Q: What does MACE-MPA-0 (machine-learned potential) give for the (11-20) facet of Sc3C (scandium carbide) (space group R-3m, #166) (8.2 Å thin film)?
A: The surface energy is 1.42 J/m².

Q: What does GGA-PBEsol give for KGaH2 (space group Cmcm) (remark: doubtful)?
A: The hole mass (harmonic mean over directions) is 0.291 m_e.

Q: What does OFR2 give for Mg9LaY2 (space group C2/m)?
A: The density of states within about 0.4 eV of the Fermi level is 0.871 states/eV per atom.

Q: What does HSE give for neutral In on the Ga site in As1 Ga1 In2 Sb2 (space group P-4m2, #115) (simulation box of 24 atoms)?
A: The theoretical widest gap near the Fermi level is 0.253 eV and the theoretical gap between filled and empty levels is 0.253 eV.

Task: estimate the GGA-PBEsol result for Ta2RuCoSi2 (space group R-3m) (remark: without LO-TO splitting).
Answer: highest zone-center phonon frequency 330 cm⁻¹

Task: estimate the GGA-PBEsol result for ScFeIrRh intermetallic (space group F-43m, #216) (remark: without LO-TO splitting).
Answer: highest zone-center phonon frequency 272 cm⁻¹

Q: What does GGA-PBEsol give for NbSn (space group Cmcm)?
A: The formation energy is -0.15 eV per atom.

Q: What does r²SCAN give for Zn substituting for Cu in AgCu2I4 (space group P-42m) (1 in 8)?
A: The density of states within about 0.4 eV of the Fermi level is 0.694 states/eV per atom.